orthorhombic Ag3 Li3 Sn2 (Pmm2, no. 25); PBE+SOC (remark: doubtful: it includes the strain energy of another functional's geometry); E_form -0.3 eV per atom
hexagonal Rh1 Ti1 (P-6m2, no. 187); revPBE; E_form -0.5 eV per atom; vs expt.: Rh1 Ti1 (phase not stated): formation enthalpy -143 kJ/mol, or -0.741 eV/atom (calorimetry at 1400 K, high-temperature mixing calorimetry)
orthorhombic B4 Fe8 Zn5 (Cmmm, no. 65); GGA-PBE; E_form -0.1 eV per atom
Bi2Te3 (R-3m); SevenNet-l3i5+D3(BJ) (machine-learned potential); E_form -0.2 eV per atom; vs expt.: formation enthalpy -77.4 kJ/mol (298 K)
tetragonal zirconium orthogermanate (I-4m2, no. 119); GGA-PBE; E_form -2.4 eV per atom
tetragonal cobalt digermanide (I4/mmm, no. 139); RPBE; E_form 0.2 eV per atom
trigonal C4 Pb4 Pt1 Sn1 (P3m1, no. 156); AM05 (remark: doubtful: it includes the strain energy of another functional's geometry); E_form 1.2 eV per atom
orthorhombic ordered Mg0.5Cd0.5Se0.25Te0.75 (Amm2, no. 38); GGA-PBE; E_form -0.7 eV per atom